Calculated properties

When the gas-phase ligand exchange GaF3 + Si(CH3)3(N(CH3)2) → Ga(N(CH3)2)F2 + SiF(CH3)3 is calculated with ωB97X-D3(BJ), the interatomic distance R(Ga-N) of the newly created bond in the first product is 1.79 angstrom, the Mayer bond index for the Ga-N bond formed in the first product is 1.23, the charge on Ga in the first product from Hirshfeld population analysis is 0.70 e, the interatomic distance R(Si-F) of the newly created bond in the second product is 1.62 angstrom, the Mayer bond order between the newly bonded Si and F atoms in the second product is 1.07 and the net charge on Si in the second product from Hirshfeld population analysis is 0.45 e.
We ran binary-encounter-Bethe (BEB) theory on G0W0 levels//ωB97X-D3(BJ) on gaseous SbF2 (name: antimony difluoride) (remark: not checked against measurements) and found that its total electron ionization cross section at 10 eV is 0.127 Å², its total electron ionization cross section at 12 eV is 0.342 Å², its total electron ionization cross section at 15 eV is 0.739 Å², its total electron ionization cross section at 20 eV is 1.98 Å², its total electron ionization cross section at 30 eV is 3.92 Å² and its total electron ionization cross section at 50 eV is 5.65 Å².
When Y_Zr-Ti_Hf in ordered Hf0.5Zr0.5O2 (Pc) (polar orthorhombic phase, Hf and Zr in alternate (001) planes, charge 0, spin 1/2, about C1 symmetry, nucleus: O with 1 Ti at 2.03 Å, 1 Hf at 2.11 Å, 1 O at 2.23 Å and 1 Y at 2.38 Å, with the most spin) is calculated with PBEsol on HSE06 geometries (remark: a lower, rearranged state exists), the Fermi contact hyperfine coupling a_iso of ¹⁷O is -38.8 MHz, the ¹⁷O dipolar hyperfine coupling T (A∥ = a_iso + 2T) is -65.6 MHz, the ¹⁷O NQCC is -6.04 MHz and the Voronoi spin population of the atom is 0.431 electrons.
We ran r2SCAN on N_O at the (-111) twin boundary in monoclinic HfO2 (O site at 2.9 Å from the boundary plane, net charge -1, 1 solute/1.32 nm²) (remark: not checked against measurements; no finite-size charge correction; the two grains differ in potential) and found that its segregation energy relative to a substitutional site in bulk HfO2 (negative = favorable segregation) is 0.03 eV.
When a Si dangling bond (backed by two Si and one O) with added H near the interface of SiO2 on Si(001) under 1.5% biaxial tension (depth in Si = 0.8 Å, relative to interface 2) is calculated with r2SCAN (remark: one site in one model; a lower structure may be missing; the same calculation in HSE06 missed its lab check), the energy change on passivation, with atoms exchanged with H2 molecules and the Fermi level at the centre of the silicon band gap (negative if energy is released) is -1.06 eV.
We ran LAK on r2SCAN geometries on an In atom (bonded to 6 O; 3.31 Å from the defect) at an O vacancy (charge +2; the missing O was bonded to 3 In; nearest metals In at 2.1 Å, In at 2.2 Å, In at 2.4 Å, Ga at 3.2 Å and In at 3.3 Å) in amorphous InGaZnO4 (remark: such values missed their lab check, which had only other elements; a learned potential made the glass) and found that its ¹¹⁵In quadrupolar coupling constant C_Q is 120 MHz.
We ran r2SCAN+rVV10 on the band of the symmetric Si-H stretch of SiH2 bonded to C and Si (one mode per cell) at the reacting site after the step SiH3CH3(g) → SiH2CH3* + H* (at an adatom and the nearest rest atom (bare Si and bare Si)) on clean Si(111)(2×2) with adatoms (cell covering 1.5 square nanometres) (remark: not checked against measurements; the product may have lower forms) and found that its infrared intensity per cell for polarization perpendicular to the surface is 7.1 km/mol.
When thermal ALD of TiSi2 on Si/Ti-terminated C54-TiSi2(131) (axes a < b < c) from Ti(N(CH3)2)3Cp, then SiHCl3, then H2 (doses: 10 Pa for 2 s then 100 Pa for 10 s then 100 Pa for 10 s, with 5 s purges) is calculated with a mean-field microkinetic model on RPBE//rev-vdW-DF2 (worse than guessing on published processes) (remark: this model missed its lab check; the precursor already loosens a ligand as it lands; the model has no sink for the precursor's carbon, so any that stays limits growth; some by-products' volatility is assumed; saturation is unsure, as dense layers rebuild the surface; no growth of TiSi2; that may be false, as this functional puts deposition too far uphill), the net Si loading per cycle at T = 100 °C is 0.010 atoms/nm², the net Ti loading per cycle at T = 100 °C is 0.00 atoms/nm², the net Si loading per cycle at T = 200 °C is 0.00 atoms/nm², the net Ti loading per cycle at T = 200 °C is 0.00 atoms/nm², the net Si loading per cycle at T = 300 °C is 0.00 atoms/nm² and the net Ti loading per cycle at T = 300 °C is 0.00 atoms/nm².
When WF6* on bixbyite Y2O3(111) fluorinated to 9.3 F per nm² (molecular adsorption, coverage 0.52 nm⁻²) is calculated with r2SCAN+rVV10 (remark: one of several forms of this termination), the deformation energy of the surface is 1.07 eV, the E_def(adsorbate) is 2.87 eV, the interaction energy (E_int) of the distorted fragments, adsorbate and surface is -6.40 eV and the nonlocal correlation contribution to the adsorption energy (dispersion) is -0.43 eV.
We ran r2SCAN on an O atom (bonded to 1 Ga and 2 Zn; 3.15 Å from the defect) at interstitial H (charge -1; as a hydroxyl; nearest metals Ga at 2.5 Å, Zn at 2.6 Å, Zn at 2.7 Å, Zn at 2.8 Å and Ga at 2.8 Å) in amorphous gallium-zinc oxide (1:2 Ga:Zn) (remark: not checked against measurements; a learned potential made the glass; metals trap two of the electrons, and in HSE06 such forms are almost never as stable as charge +1; without the cell's charged background, about 0.2 eV higher per unit of positive charge; with the core hole its sign may differ) and found that its O 1s BE shift (initial state only) vs. mean O BE of the defect-free film is -0.22 eV and its O 1s binding energy shift in the initial-state approximation, relative to the same atom without the defect is 0.18 eV.
When an O atom (bonded to 3 Ga at 1.86 to 1.94 Å) in amorphous In-Ga-Zn oxide (In:Ga:Zn = 1:4:1) (defect-free, quenched sample 6) is calculated with r2SCAN with semicore states (remark: such values missed their lab check; a learned potential made the glass), the ¹⁷O QCC (C_Q) is 6.05 MHz.
When nitrogen at a Σ7 (321)[-111] symmetrical tilt grain boundary in body-centered cubic tungsten (interstitial impurity, 2.66 impurity atoms per nm²) is calculated with LAK + Landauer transport (remark: the same calculation in r2SCAN missed its lab check on pure metals' clean boundaries; may not be converged), the added area-specific resistance vs. the undoped boundary is 0.25 fΩ m², the area-specific resistance is 1.63 fΩ m², the average electron reflection coefficient is 54.1 % and the area-normalised Landauer conductance, G/A is 0.3322 ×10¹⁵ S/m².
When the band of the Hf-O stretch of O bonded to Hf and two In (one mode per cell) at the reacting site after the step HfCl4 → HfCl3* + Cl* on clean bixbyite In2O3(111) (cell covering 1.8 square nanometres) is calculated with r2SCAN+rVV10 (remark: the product may have lower forms), the d_avg of the bonds involved in the stretching mode is 1.990 angstrom, the bond-projected interatomic force constant in Cartesian coordinates is 13.7 eV/Å² and the relative contribution of the named vibration to the band is 74 %.
We ran one-shot HSE06 on r2SCAN+rVV10 orbitals and geometries on a free-standing Hf0.5Zr0.5O2 slab (parent phase: monoclinic P21/c, orientation: (-111), cation layers: 6) (alternate hafnium and zirconium planes, bare faces, 2 gallium in place of hafnium and 1 oxygen vacancy per 44 Å² cell, dopants in the second cation layer) (remark: not checked against measurements; includes a move of the O vacancy to the surface) and found that its dopant solution energy per Ga atom, β-Ga2O3 consumed and monoclinic HfO2 released is 1.013 eV per Ga.
We ran binary-encounter-Bethe (BEB) theory on G0W0 levels//ωB97X-D3(BJ) on gaseous SbCl2(OtBu) (name: (tert-butoxo)dichloroantimony) (remark: not checked against measurements) and found that its total electron ionization cross section at 100 eV is 23.4 Å², its total electron ionization cross section at 200 eV is 18.3 Å², its total electron ionization cross section at 500 eV is 10.6 Å² and its total electron ionization cross section at 1000 eV is 6.37 Å².
We ran HSE06 on V_Si-Al_Si in 4H-silicon carbide (hexagonal and quasi-cubic Si sites, net spin 1 μB at charge 0 and 2 μB at charge -1, metastable configuration at charge 0) (remark: the same atoms are lower as another defect; may be a broken-symmetry spin state; the spin is unsure; the pair isn't bound at some charges; such values missed their lab check) and found that its structural relaxation energy of the q = 0 state from the atomic positions of the q = -1 state is 0.26 eV, its HR factor, q = 0, starting at the q = -1 geometry is 4.5, its effective harmonic phonon energy of the q = 0 potential energy curve in the 0/-1 configuration coordinate diagram is 45 meV, its structural relaxation energy of the q = -1 state from the atomic positions of the q = 0 state is 0.31 eV, its HR factor, q = -1, starting at the q = 0 geometry is 5.4 and its effective harmonic phonon energy of the q = -1 potential energy curve in the 0/-1 configuration coordinate diagram is 46 meV.
We ran r2SCAN on Ge_Al-C_O in corundum (aluminum oxide) (energetically preferred configuration in each charge state) (remark: the supercell may bias an open shell's anisotropy; not checked against measurements) and found that its slope of the defect formation energy versus biaxial strain in the (001) plane (tensile positive) for charge state 0 is -198 meV/%, its strain derivative of the defect formation energy for uniaxial stress along [100] (tensile strain positive), charge state 0, minimum over defect orientations is -87 meV/% and its maximum ∂E_form/∂ε over orientations, uniaxial tension along [100] with lateral relaxation, charge state 0 is -54 meV/%.
When Zn on Ga's site next to Zr on Ga's site in β-Ga2O3 (C2/m) (charge +1, spin 1/2, on the Ga site with 4 O at a mean 1.84 Å and the Ga site with 6 O at a mean 2.00 Å, about C1 symmetry, nucleus: Ga with 4 O at 1.83 to 1.88 Å, 3.25 Å from the atom with the most spin) is calculated with DD-PBE0 on HSE06 geometries, the e²qQ/h for ⁶⁹Ga is 20.6 MHz and the Voronoi spin population of the atom is -0.003 electrons.
When the reaction Ta(N(CH3)2)4(NH3)* → Ta(HN(CH3)2)(N(CH3)2)3(NH2)* on N-terminated ε-TaN(10-11) is calculated with harmonic transition-state theory on rev-vdW-DF2 (remark: this method missed its lab check on barriers; a reactant or product has no intact minimum; further bonds break past the saddle), the log10 of the forward rate constant in s⁻¹ at 200 °C is 5.1, the log10 of the forward rate constant in s⁻¹ at 300 °C is 6.3 and the log10 of the forward rate constant in s⁻¹ at 400 °C is 7.1.
When the reaction CH3CH2I* → C2H5* + I* on Ir(111) precovered with 1.9 (MeCp) per nm² (1.61 nm² cell) is calculated with RPBE//rev-vdW-DF2 (remark: the clean surface's cell may differ in width; further bonds break past the saddle), the TS energy shift, covered minus clean surface, gas-referenced is 0.72 eV.
We ran ωB97M-V/SMD//B3LYP-D4 with 12 explicit outer waters plus a DLPNO-CCSD(T) correction found without them on the aqueous equilibrium [Ir(H2O)6]³⁺ + C3H3N2⁻ ⇌ [Ir(C3H4N2)(OH)(H2O)4]²⁺ + H2O (ligand, in any protonation state: pyrazole) (remark: the same calculation in ωB97M-V/SMD missed its lab check; the method's mean absolute error on like measurements is 2.3 log units; a structure keeps a stray imaginary mode) and found that its log10 of the complex formation constant at 25 °C is 22.6.
We ran TASK on a Si dangling bond (backed by three C) with added O near the interface of nitrided SiO2 on the polar faces of 4H-SiC (0.7 Å from interface 1 into the 4H-SiC, Si-face (0001) 4H-SiC in contact with nitrided SiO2) (remark: one site in one model; shallow levels aren't counted; a lower structure may be missing; the passivant also bonds to other atoms) and found that its charge state of lowest formation energy for E_F from E_v to E_c of 4H-SiC is -1 e.
When Ta diffusion along the coincidence interface of Rh(111) with N-terminated TiN(111) (matched at 16:13 surface cells, rotated by 13.9°, TiN strained by -0.4% and -0.4%) is calculated with r2SCAN (remark: this method missed its lab check; an idealized interface), the energy difference between substitutional Ta and the most stable state of Ta there is 0.00 eV and the energy of the Ta–vacancy complex on Rh sites above the most stable Ta configuration there is 0.36 eV.
When an intermediate of the gas-phase ligand exchange Ru(acac)3 + BH3 → RuH(acac)2 + BH2OC(CH3)(CHC(CH3)(O)) (doublet, with both the old and the new bonds; acac: acetylacetonate) is calculated with PBE0-D3(BJ)//ωB97X-D3(BJ) (remark: not checked against measurements), the H_rel (298 K, separated reactants as zero) is -81.7 kJ/mol.